Calculated properties

α-cristobalite SiO2(101) surface with 4.9 single silanol groups per nm², surface O atom (bonded to Si, and to Si of the adsorbate; level with the adsorbate-free surface's top heavy atom) beside the adsorbed product of the step O-H* + SiMe3(NEt2) → O-SiMe2(NEt2)* + CH4, adsorbed at an areal density of 0.61/nm²
functional: PBEsol ΔSCF on r²SCAN+rVV10 geometries
remark: its lab check passed, but had no case like this; the product may have lower forms
binding energy Eb of the oxygen 1s level with respect to the vacuum level of the surface without adsorbates (calibrated to one measured line): 537.59 eV
XPS chemical shift of O 1s from the substrate component: -0.35 eV